Compound, Space group, System, Theory, Remark, Substitution energy [eV]
triclinic La₄InCl₅, P1̄, "point defect Se_Cl (site 2 of 3), site fraction 1/20", DFT (LDA), doubtful: it includes the strain energy of another functional's geometry, 0.4
cubic Ra₂Si, Fm3̄m, "point defect Ge_Si, site fraction 1/8", DFT (r2SCAN), -, -0.6
rhombohedral barium titanate, -, "point defect Br_O, site fraction 1/21", DFT (PBEsol), -, 4.6
monoclinic La₂AgP₂O, C2/m, "point defect Cd_Ag, site fraction 1/6", WC, doubtful: it includes the strain energy of another functional's geometry, 0.3
rhombohedral MgFeBi₂O₆, R3, "point defect Ca_Mg, site fraction 1/4", BEEF-vdW, doubtful: it includes the strain energy of another functional's geometry, -0.3
monoclinic CdGa₄O₇, C2/c, "point defect Si_Ga (site 2 of 2), site fraction 1/8", DFT (LDA), doubtful: it includes the strain energy of another functional's geometry, -1.6
tetragonal strontium molybdate, -, "point defect Sc_Mo, site fraction 1/4", DFT (PBEsol), doubtful: it relaxed to a cell whose proportions differ from the given one's by over 8%, 4.9
CdSn5Te6, C2/m, "Sb substituting for Sn (site 1 of 3), 1 in 15", OFR2, doubtful: it includes the strain energy of another functional's geometry, 0.6
cubic WCrMn₄, F4̄3m, "point defect Fe_W, site fraction 1/4", DFT (PBEsol), -, 0.6
trigonal Zr₃Pt₂PdZn₃, P31m, "point defect Hg_Zn, site fraction 1/9", rev-vdW-DF2, doubtful: it includes the strain energy of another functional's geometry, 0.5
tetragonal Ca₄MgAg₃, P4/mmm, "point defect Au_Ag (site 2 of 3), site fraction 1/12", hybrid DFT (HSE06), -, -0.9
beta-tungsten, -, "point defect Ca_W (12-fold site), site fraction 1/32", DFT (LDA), doubtful: it includes the strain energy of another functional's geometry, 4.3